Calculated properties

Task: estimate the r²SCAN+rVV10 result for the (001) face of Ca₃CuAg (P2₁/m).
Answer: surface energy 0.72 J m-2

Q: What does r²SCAN+rVV10 give for the (001) face of GaSn₂Bi (I-42d)?
A: The surface energy is 0.62 J m-2.